DFT results

Calculations on YGe2NbO6(010) [Amm2, no. 38] (6.2 Å thick layer) with DFT (r2SCAN) yield an electron affinity of 3.17 eV.

With optB86b-vdW, we obtain for the (101) surface of Ca2Rh [I4/mcm] (11.5 Å film) (remark: doubtful: it includes the strain energy of another functional's geometry) a surface energy of 0.85 J/m2.

With GAM, we obtain for MnPt3(0001) [P6_3/mmc, no. 194] (11.2 Å thick layer) (remark: doubtful: it includes the strain energy of another functional's geometry) a surface energy of 1.27 J/m2.

With DFT (r2SCAN), we obtain for a lanthanum substitutional on barium (site 1 of 3) in Ba6Ga2O [P2_1/c, no. 14] (1/24 substitution) a substitution energy of -0.22 eV.

In experiments on Nb3Rh (Pm-3n), a = 5.132 Å (W3O type (cP8), polycrystal, X-ray diffraction). Calculations on Nb3Rh [Pm-3n] with DFT (r2SCAN) yield a lattice constant a of 5.148 Å.

With hybrid DFT (HSE06), we obtain for alpha-Nb2C [Pnma, no. 62] a density of states within about 0.4 eV of the Fermi level of 0.227 states/eV per atom.

With WC, we obtain for the (100) surface of Pb4SnSe2Te3 [I4mm] (4.4 Å film) an electron affinity of 3.40 eV.

Calculations on neutral oxygen in an interstitial position in Ti3S5Te [P3m1, no. 156] (relative to the pure elements, supercell of 36 atoms) with r2SCAN+D3(BJ) yield a formation energy of -0.70 eV.

Calculations on AlB2N2P(100) [I-4m2, no. 119] (4.5 Å thick layer) with hybrid DFT (HSE06) (remark: doubtful) yield a work function of 4.86 eV.

With DFT (PBEsol), we obtain for AlB2P2As [I-4m2, no. 119] a volume of 15.0 Å³/atom.

Calculations on SrLaAl2O6 [P4/mmm] with DFT (r2SCAN) yield a lattice constant a of 3.795 Å, a lattice constant c of 7.580 Å, a density of 5.726 g/cm³, a mean distance to the nearest neighbour of 2.045 Å and a mean distance from Sr to its 12 nearest neighbours of 2.710 Å.

Calculations on ordered TlCl0.6Br0.4(010) [C2/m, no. 12] (6.6 Å thick layer) with DFT (r2SCAN) yield a surface energy of 0.19 J/m2.